{"formula": "TiTaGeSi3", "sg": "C2", "case": "on the lattice of TiVGeSi3", "xc": "DFT (PBE)", "mean nearest-neighbor separation [Å]": 2.522, "⟨dNN⟩ (Ta site, 10-fold coordination) [Å]": 2.673}
{"formula": "GeAs2STe3", "sg": "Imm2", "case": "on the lattice of GeSb2STe3", "xc": "DFT (PBE)", "mean nearest-neighbor separation [Å]": 2.555, "mean first-shell distance at the As site [Å]": 2.935}